TiFe₂B₄ [Immm] | r2SCAN | formation energy from the elements: -0.6 eV atom⁻¹
Nd4InTe3 [I4/mmm], (100) surface | r2SCAN | workfunction: 3.2 eV
double perovskite Sr₂GdRuO₆ | r2SCAN (remark: without scattering by spins) | lattice contribution to the thermal conductivity along a at 300 K (Boltzmann transport, r2SCAN functional): 2.87 W/m-K | b-axis κ_l at T = 300 K obtained by solving the BTE with the r²SCAN functional: 2.89 W/m-K | lattice thermal conductivity along the c axis at 300 K (BTE, r2SCAN): 2.99 W/m-K | lattice contribution to the thermal conductivity at 300 K (directional average, single isotope per element, r2SCAN + BTE): 3.03 W/m-K | phonon thermal conductivity κ_ph in the direction where it is highest, from the Boltzmann equation with r2SCAN at 300 K: 3.36 W/m-K
YAgSi [P-62m] | r2SCAN | modulus of rigidity (G): 59 GPa | Young's modulus: 147 GPa
La4Ti3O12 [R-3], (11-23) surface | r²SCAN+rVV10 | surface energy γ: 1.5 J/m2
(221)-oriented ZrNi₄P₂ surface [P4₂/mnm], spin polarisation off | r2SCAN | surface energy γ: 1.9 J/m2
In₃Te₂S₂ [C2/m] | r2SCAN | formation energy from the elements: -0.5 eV atom⁻¹
Ca₃MoO₆ [R-3] | r2SCAN | modulus of rigidity (G): 51 GPa | Young's modulus: 135 GPa
(110)-oriented YZr₂Sn surface [Fm-3m] | r2SCAN (remark: perhaps lowered by a distortion) | surface energy γ: 1.1 J/m2
Y₃InO₆ [Cmc2₁], temperature: 300 | Boltzmann equation in the hybrid HSE06 | direction-averaged lattice thermal conductivity κ_lat at 300 K from the HSE06 phonon BTE: 3.75 W/m-K | HSE06 Boltzmann-transport lattice thermal conductivity κ_l along the poorest-conducting direction at 300 K: 3.15 W/m-K | ratio of maximum to minimum directional lattice thermal conductivity at 300 K from the Boltzmann transport equation with HSE06: 1.55 | HSE06-BTE average phonon linewidth normalized by frequency at 300 K: 2.37 % | κ_C/(κ_P + κ_C) at 300 K (phonon BTE, HSE06): 12.76 %
Bi7Ta3O18 [P1] | r²SCAN+rVV10 | highest AO figure of merit for longitudinal acoustic waves: 30.23 10⁻¹⁵ s³/kg | max. Brillouin FOM (n⁷p²/ρv): 386.8 10⁻⁹ m² s/kg | orientation-averaged dn/dp: 12.28 10⁻³ per GPa | largest stress-optical coefficient: 11 per TPa
Hf6CN2 [P-31m] | r2SCAN | modulus of rigidity (G): 81 GPa | Young's modulus: 209 GPa